Simulation summary

Crystal; Space group; Functional; γ_surf [J m-2]
ZnCu2GeTe3S (20-1); #8; r²SCAN+rVV10; 0.55